cobalt vanadium silicide Co2VSi2 in I4/mmm, no. 139 | PBEsol | bulk modulus B0 205 GPa
C30H36Br2N2O4 in P-1, no. 2 | PET-OMAD-S+D3(BJ) (machine-learned potential) (remark: without LO-TO splitting) | top zone-centre optical mode 3069 1/cm
SSe7TiV3 in Pm, no. 6, on the lattice of TiMo3SSe7 | r2SCAN+D3(BJ) | total magnetic moment per atom 0.25 μB/atom
MnCoPd2Ni8 intermetallic in P-1, no. 2 | r²SCAN | density of states N(E) averaged over approximately EF ± 0.4 eV 0.871 states/eV per atom | spin polarization near the Fermi level -65.45 % | maximum local spin moment 3.780 Bohr magnetons
O12Se3W in C2, no. 5, -2% uniaxial strain along [001] | r²SCAN | average volume per atom 9.6 Å³/atom
GeHf3N in Cmcm, no. 63, -1.6% biaxial strain in the (100) plane | PBEsol | average volume per atom 15.5 Å³/atom
Sc2Rh4CdAl in P4/mmm | MACE-MPA-0 (machine-learned potential) | average volume per atom 15.9 Å³/atom
ordered Ba0.75Sr0.25CuO2 in Cm, no. 8, +1% biaxial strain in the (010) plane | PBEsol | average volume per atom 15.9 Å³/atom
chalcopyrite As2CdSn in I-42d, no. 122 | PET-MAD-S 1.6 (machine-learned potential) | ΔHf -0.20 eV atom⁻¹; vs experiment: formation enthalpy = -60.7 kJ/mol
neptunium silicide NpSi2 in C2/c, no. 15 | PBEsol | ΔHf -0.22 eV atom⁻¹
Pt4NiAg intermetallic in P4/mmm, no. 123, spins alternating (110) planes | r²SCAN | average volume per atom 14.9 Å³/atom
vanadium aluminum oxide V2AlO6 in C2/m, no. 12, on the lattice of V2InO6 | PBEsol | total magnetic moment per atom 0.11 μB/atom
C16H4Cl4N4 in P-1, no. 2 | r2SCAN+D3(BJ)-ATM | ΔHf 0.06 eV atom⁻¹
C2H3P in Cmc21, no. 36, at 3 GPa | vdW-DF-C09 | softest optical mode frequency at q = 0 (negative if unstable) 103.1 1/cm
NbPd2 intermetallic in Immm, no. 71, +2.4% biaxial strain in the (001) plane | HSE06 | calculated energy gap 0.00 eV
MgGa6Al in P4/mmm, at 10 GPa | r²SCAN | density ρ 6.306 g/cc | mean nearest-neighbor separation 2.742 Å